| formula | symmetry | system | theory | result |
|---|---|---|---|---|
| monoclinic AgIn | No. 11 | (100)-oriented surface, 9.7 Å film | PBEsol | mean distance to the nearest neighbour 2.796 Å; distance between the film's outermost nuclei 8.148 Å; shortest distance between two atoms 2.786 Å |
| K3NbO2S2 | Fmm2 | (110) surface, 6.9 Å film | HSE06 | mean distance to the nearest neighbour 2.287 Å; distance between the film's outermost nuclei 5.589 Å; shortest distance between two atoms 1.775 Å |
| tetragonal InBi | No. 129 | (101)-oriented surface, 13.8 Å film | PBEsol | mean distance to the nearest neighbour 3.087 Å; distance between the film's outermost nuclei 11.51 Å; shortest distance between two atoms 3.049 Å |
| TlAsTe2 | R3m | (11-20) surface, 4.2 Å film | HSE06 | mean distance to the nearest neighbour 2.746 Å; distance between the film's outermost nuclei 2.722 Å; shortest distance between two atoms 2.584 Å |
| PtSnSe | - | (100) film, about 9 Å thick, with Ge for the outermost Sn | PBEsol | mean distance to the nearest neighbour 2.487 Å; height between the outermost atoms 7.806 Å; distance from a replaced site to the nearest atom of the rest of the film 2.362 Å |
| LaVOSe2 | C2/m | (010) surface, 3.9 Å film | r2SCAN | mean distance to the nearest neighbour 2.231 Å; distance between the film's outermost nuclei 3.585 Å; shortest distance between two atoms 1.795 Å |
| tetragonal Mg5Zr4 | No. 139 | (110)-oriented surface, 13.9 Å film | r2SCAN | mean distance to the nearest neighbour 3.069 Å; distance between the film's outermost nuclei 11.56 Å; shortest distance between two atoms 3.003 Å |
| Au4Cu5Zn | - | (100) film, about 13 Å thick (on the ordered crystal's own axes), with Pt for the outermost Au | PBEsol | mean distance to the nearest neighbour 2.548 Å; height between the outermost atoms 11.64 Å; distance from a replaced site to the nearest atom of the rest of the film 2.465 Å |
| monoclinic Pt2GaSi | No. 11 | (001)-oriented surface, 6.2 Å film | r2SCAN | mean distance to the nearest neighbour 2.424 Å; distance between the film's outermost nuclei 5.064 Å; shortest distance between two atoms 2.381 Å |
| monoclinic Pd3Cu7 | No. 12 | (100)-oriented surface, 12.9 Å film | r2SCAN | mean distance to the nearest neighbour 2.539 Å; distance between the film's outermost nuclei 11.57 Å; shortest distance between two atoms 2.484 Å |
| MgZn2-type ScTc2 | - | (10-10)-oriented surface, 9.0 Å film | r2SCAN | mean distance to the nearest neighbour 2.630 Å; distance between the film's outermost nuclei 7.401 Å; shortest distance between two atoms 2.404 Å |
| hexagonal CrAl3 | No. 194 | (0001)-oriented surface, 9.1 Å film | PBEsol | mean distance to the nearest neighbour 2.621 Å; distance between the film's outermost nuclei 7.027 Å; shortest distance between two atoms 2.549 Å |
| tetragonal Ti3W2Zn | No. 123 | (110)-oriented surface, 9.0 Å film | r2SCAN | mean distance to the nearest neighbour 2.654 Å; distance between the film's outermost nuclei 6.763 Å; shortest distance between two atoms 2.614 Å |
| Ti2RuAu | P4/mmm | (110) surface, 4.3 Å film | r2SCAN | mean distance to the nearest neighbour 2.524 Å; distance between the film's outermost nuclei 2.067 Å; shortest distance between two atoms 2.446 Å |
| hexagonal HfMoN2 | No. 187 | (11-20)-oriented surface, 8.8 Å film | r2SCAN | mean distance to the nearest neighbour 2.119 Å; distance between the film's outermost nuclei 7.541 Å; shortest distance between two atoms 2.017 Å |
| tetragonal TiNiCu2 | No. 129 | (001)-oriented surface, 10.4 Å film | r2SCAN | mean distance to the nearest neighbour 2.523 Å; distance between the film's outermost nuclei 9.350 Å; shortest distance between two atoms 2.480 Å |